DFT results

trimethyl(pyrrolidino)silane adsorbed on Ru(0001), with a quarter layer of O in hcp hollows (2×2), molecular adsorption, coverage 0.99 nm⁻² / r²SCAN+rVV10 / shortest H(adsorbate)-Ru(surface) bond length 1.94 Å / largest C-H bond length change upon adsorption 0.093 Å / largest C-N bond length change upon adsorption -0.056 Å / largest Si-N bond length change upon adsorption 0.029 Å